First-principles data

A C atom (in C4H10O2Sb; bonded to 2 H, O and C; C-O 1.44 Å, C-C 1.51 Å) of the adsorbed product of the step O-H* + Sb(OEt)3 → O-Sb(OEt)2* + EtOH on α-cristobalite SiO$_2$(101) with 4.9 Q³ silanols/nm² (areal coverage of 0.61 per square nanometer) was studied in r2SCAN ΔSCF on r2SCAN+rVV10 geometries (remark: not checked against measurements; the product may have lower forms; less sure, as electrons probably drifted into a level that the hole pulls down), where its core-level C 1s binding-energy shift (relative to C bonded to 2 H, O and C in gaseous Sb(OEt)3) equals 0.17 eV and its final-state (screening) part of the C 1s shift (relative to C bonded to 2 H, O and C in gaseous Sb(OEt)3) equals -0.49 eV. An O atom (bonded to H and C; donating an H bond to Cl) of intact adsorbed HCOOH on chlorinated m-HfO$_2$($\bar{1}$11) with 2.3 terminal Cl per nm² plus 6.9 bridging Cl per nm² (areal coverage of 0.76 per square nanometer) was studied in PBEsol ΔSCF on r2SCAN+rVV10 geometries (remark: its lab check passed, but had no case like this), where its O 1s BE (vs. E$_{vac}$ of the adsorbate-free surface, one-point calibration to experiment) equals 540.03 eV and its ΔE$_B$(O 1s) relative to the substrate line equals 2.97 eV.